DFT results

Compound & Symmetry & Method & Remark & Result \\
\hline
HfZr$_{2}$SiO$_{8}$ & I$\bar{4}$2m, #121 & r2SCAN+D3(BJ) & - & hole effective mass (harmonic mean over directions) 2.131 mₑ \\
LaMnSbO$_{6}$ & P312, #149 & r2SCAN & doubtful: two programs disagree under PBEsol & hole effective mass (harmonic mean over directions) 2.809 mₑ \\
magnesium zinc tin oxide Mg$_{3}$ZnSn$_{2}$O$_{8}$ & R$\bar{3}$m, #166 & v2-sregTM & doubtful & hole effective mass (harmonic mean over directions) 1.915 mₑ \\
magnesium mercury oxide Mg$_{2}$HgO$_{3}$ & R$\bar{3}$m, #166 & PBEsol & - & hole effective mass (harmonic mean over directions) 1.095 mₑ; Hill-averaged shear modulus G$_{H}$ 33.29 GPa; Young's modulus (Voigt–Reuss–Hill average) 91.56 GPa; second-order elastic constant C$_{11}$ 191.4 GPa; second-order elastic constant C$_{12}$ 67.57 GPa \\
palladium platinum tin sulfide PdPtSn$_{2}$S$_{8}$ & P$\bar{1}$, #2 & mTASK & - & hole effective mass (harmonic mean over directions) 0.719 mₑ \\
MgAg$_{2}$SnSSe$_{3}$ & Cm, #8 & MS2 & - & hole effective mass (harmonic mean over directions) 0.290 mₑ \\
Sr$_{3}$CaSO$_{3}$ & Amm2, #38 & r2SCAN & - & hole effective mass (harmonic mean over directions) 0.825 mₑ; largest normal-mode wavenumber at the simulation cell's Brillouin-zone center 396.2 1/cm \\
Mg$_{3}$Zn$_{3}$S$_{2}$Se$_{2}$Te$_{2}$ & C2, #5 & r2SCAN+SOC & - & hole effective mass (harmonic mean over directions) 0.393 mₑ; mixing enthalpy with respect to Imm2 Mg$_{3}$SSeTe and Imm2 Zn$_{3}$SSeTe -11.85 meV atom⁻¹ \\
BeAg2SnTe4 & No. 82 & PBEsol & - & hole effective mass (harmonic mean over directions) 0.249 mₑ; Hill-averaged shear modulus G$_{H}$ 18.21 GPa; Young's modulus (Voigt–Reuss–Hill average) 48.62 GPa; second-order elastic constant C$_{11}$ 65.78 GPa; second-order elastic constant C$_{12}$ 41.99 GPa; second-order elastic constant C$_{13}$ 41.23 GPa \\
CdZn$_{5}$S$_{4}$Te$_{2}$ & Cm, #8 & PBEsol & doubtful & hole effective mass (harmonic mean over directions) 0.341 mₑ \\
Ba$_{2}$La$_{2}$Cu$_{2}$S$_{4}$TeSe & Amm2, #38 & r2SCAN & doubtful & hole effective mass (harmonic mean over directions) 0.808 mₑ \\
HfPbGe$_{2}$O$_{8}$ & Cmmm, #65 & r2SCAN & - & hole effective mass (harmonic mean over directions) 1.605 mₑ; Hill-averaged shear modulus G$_{H}$ 101.3 GPa; Young's modulus (Voigt–Reuss–Hill average) 262.8 GPa; Poisson's ratio ν$_{H}$ in the Hill approximation 0.297; v$_{L}$ (polycrystal) 6.582 km/s \\
Pb4S2SeTe & I-4m2 & MS-B86bl & doubtful: the gap is so narrow that the bands may be inverted & hole effective mass (harmonic mean over directions) 0.113 mₑ \\
cesium rhodium selenide CsRhSe$_{2}$ & R$\bar{3}$m, #166 & revTPSS & - & hole effective mass (harmonic mean over directions) 0.945 mₑ \\
SrZnB$_{2}$O$_{5}$ & C2, #5 & r2SCAN & doubtful & hole effective mass (harmonic mean over directions) 2.711 mₑ \\
Ba$_{2}$LuO$_{3}$Br & P4/nmm, #129 & PBEsol+D3(BJ) & - & hole effective mass (harmonic mean over directions) 1.394 mₑ \\
Sc3InAlN5 & Imm2 & r2SCAN & - & hole effective mass (harmonic mean over directions) 0.479 mₑ \\
sodium gallium aluminum oxide Na$_{2}$GaAlO$_{4}$ & I$\bar{4}$, #82 & PBEsol & doubtful & hole effective mass (harmonic mean over directions) 2.860 mₑ \\
Ba$_{6}$Se$_{3}$TeS$_{2}$ & C2/m, #12 & AM05 & doubtful & hole effective mass (harmonic mean over directions) 0.522 mₑ \\
Ti$_{3}$Si$_{4}$C$_{7}$ & R3m, #160 & PBEsol & - & hole effective mass (harmonic mean over directions) 0.782 mₑ; Hill-averaged shear modulus G$_{H}$ 53.80 GPa; Young's modulus (Voigt–Reuss–Hill average) 147.8 GPa; second-order elastic constant C$_{11}$ 365.1 GPa; second-order elastic constant C$_{12}$ 116.3 GPa \\
CdHgZn4S2Te4 & C222 & LDA & doubtful: the gap is so narrow that the bands may be inverted & hole effective mass (harmonic mean over directions) 0.090 mₑ \\
cesium rubidium selenide Cs$_{3}$RbSe$_{2}$ & P$\bar{4}$m2, #115 & PBEsol+D3(BJ) & - & hole effective mass (harmonic mean over directions) 2.004 mₑ \\
AgGaP$_{2}$Se$_{5}$S & P1, #1 & HSE06+D3(BJ) & - & hole effective mass (harmonic mean over directions) 0.591 mₑ; Hill-averaged shear modulus G$_{H}$ 19.95 GPa; Young's modulus (Voigt–Reuss–Hill average) 50.61 GPa; largest normal-mode wavenumber at the simulation cell's Brillouin-zone center 553.3 1/cm; mixing enthalpy with respect to C2 AgGaP$_{2}$S$_{6}$ and C2 AgGaP$_{2}$Se$_{6}$ 1.777 meV atom⁻¹; Poisson's ratio ν$_{H}$ in the Hill approximation 0.269 \\
barium strontium oxide BaSr$_{4}$O$_{5}$ & C2/m, #12 & PBEsol & - & hole effective mass (harmonic mean over directions) 1.386 mₑ; Hill-averaged shear modulus G$_{H}$ 53.46 GPa; Young's modulus (Voigt–Reuss–Hill average) 133.6 GPa; Poisson's ratio ν$_{H}$ in the Hill approximation 0.250; v$_{L}$ (polycrystal) 5.479 km/s \\